1. a-InGaZnO<sub>4</sub>, In atom (with a share of the trapped electrons; neighbours O at 2.15, 2.18, 2.25 and 2.29 Å; nearest metal In at 2.82 Å; 4.57 Å from the defect) at interstitial H (charge -1; as a hydroxyl; nearest metals In at 2.5 Å, In at 2.5 Å, In at 2.6 Å, Zn at 2.9 Å and Ga at 3.1 Å): DFT (r2SCAN) (remark: a learned potential made the glass; metals trap two of the electrons, and in HSE06 such forms are almost never as stable as charge +1; includes a lasting rearrangement of the glass) change in atomic-sphere s occupancy Δn<sub>s</sub> (same atom, with the defect minus without) 0.06